Simulation summary

KTl(SeH)2 in I4/m | r²SCAN | VBM-referenced center of mass of the occupied H 1s partial DOS: -4.45 eV | Se 4p electron count per atom (filled states): 4.7 | VBM-referenced center of mass of the occupied Se 4p partial DOS: -1.72 eV